PBEsol predicts that Sn at the coincidence interface of Mo(110) with Ru(0001) (one solute atom per 1.05 nm², matched at 15:16 surface cells, rotated by 24.7°, Ru strained by 3% and 0.9%) (remark: not checked against measurements; an idealized interface, with no sites tried inside the Ru) has a segregation energy from a substitutional site in bulk Mo (negative if bound) (most stable site) of -0.46 eV.
transition-state theory on HSE06-D3(BJ)//r²SCAN+rVV10 with a ωB97M-V cluster correction gives the etch step (*Si)2(*SiBr)SiBr + H2O(g) → (*Si)2SiBr(OH) + *SiHBr (H2O breaking the Si-Si dimer bond) on Si(100)-(2×1), with one Br on each dimer atom (1.18 nm² cell) (remark: r2SCAN+rVV10 missed its lab check on barriers) a log10 of the rate constant of crossing the barrier in s⁻¹ (from the adsorbed state, 25 °C) of -18.6 and a log10 of the rate constant of crossing the barrier in s⁻¹ (from the adsorbed state, 250 °C) of -5.7.
r²SCAN on HSE06 geometries predicts that the complex formed by Hf-site La and Hf-site Zr in baddeleyite-type hafnium oxide (charge 0, spin 1/2, about C1 symmetry, nucleus: Zr with 7 O at 1.97 to 2.27 Å, part of the defect, 3.89 Å from the atom with the most spin) has a quadrupole coupling eQVzz/h of ⁹¹Zr of 30.0 MHz and a net spin on the atom (in its Voronoi cell) of 0.000 electrons.
r²SCAN ΔSCF on r²SCAN+rVV10 geometries predicts that a Hf atom (in C13H17HfO; bonded to O and 10 C, and to O of the surface) of reacted Hf(MeCp)2Me(OMe) (split into C13H17HfO (on O) and CH3 (on Cu)) on bare Cu2O(111) surface (at a coverage of 0.81/nm²) (remark: not checked against measurements; another termination may be more stable; the surface is metastable, as it has a lower form; includes a rearrangement of the slab; other products may be lower; less sure, as electrons probably drifted into a level that the hole pulls down; less sure for a transition metal in a compound) has a core-level Hf 4f7/2 binding-energy shift (relative to Hf bonded to O and 11 C in gaseous Hf(MeCp)2Me(OMe)) of 0.67 eV and a final-state (screening) part of the Hf 4f7/2 shift (relative to Hf bonded to O and 11 C in gaseous Hf(MeCp)2Me(OMe)) of -1.32 eV.
RPBE//rev-vdW-DF2 predicts that HCOOH(ads) → HCO(ads) + OH(ads) on Cp-precovered Mo(110) (2.3 (Cp) per nm²) (1.75 nm² of surface per periodic cell) (remark: the clean surface's cell may differ in width) has an energy of the transition state less that on the clean surface, both relative to the gas of 0.29 eV.
r²SCAN+rVV10//rev-vdW-DF2 predicts that dissociation of adsorbed cyclo[CH(SiI2)CHCHCHCH] into adsorbed Cp and adsorbed SiI2 on Ni/Si-terminated NiSi(010), with axes b < a < c (remark: the same calculation in rev-vdW-DF2 missed its lab check; a bond is so stretched that an adsorbate may be little more than its pieces; the barrier may be far too high, as the path may not begin at the reactant's lowest pose) has an activation barrier from the adsorbed reactant of 1.14 eV.
r2SCAN predicts that the complex formed by an O interstitial and the Al vacancy in Al2Ti intermetallic (Cmmm, orthorhombic) (vacant Al 2d site, with b the longer of the a and b axes) has a relaxation volume (216-site supercell) of -0.7 Å³, a distance from the defect atom to the nearest Al atom of 1.97 Å, a distance from the O defect atom to the center of the vacant site of 1.57 Å and a Bader charge of the O defect atom of -1.65 e.
rev-vdW-DF2 predicts that splitting of chemisorbed CH3CHCH2 into adsorbed CH3CHCH and a hydrogen adatom on Al-terminated NiAl(100) has a C-H distance in the transition state (breaking bond) of 1.85 Å, a magnitude of the transition state's imaginary frequency (rigid slab) of 738 cm-1, a net Bader charge on the adsorbate in the transition state of -1.59 e and a zero-point correction to the forward barrier of -0.18 eV.